When tantalum-doped GeO2 in the rutile (P42/mnm) structure (Ta on 6.25% of Ge sites, 2.2×10²¹ Ta atoms per cm³) (periodic array of neutral dopants, at the undoped r2SCAN lattice, no spin-orbit coupling) is calculated with TASK on r2SCAN geometries (remark: not checked against measurements), the mean energy of the majority-spin Ta d level in the conduction band above the valence band edge is 5.41 eV, the bottom of the majority-spin Ta d level in the conduction band, above the valence band edge is 5.02 eV, the majority-spin Ta d band top in the conduction band, referenced to the valence band maximum is 5.69 eV, the occupation of the Ta d level in the conduction band in the majority-spin channel is 0.0 % and the localisation on the Ta atom of the majority-spin Ta d band in the conduction band is 69 %.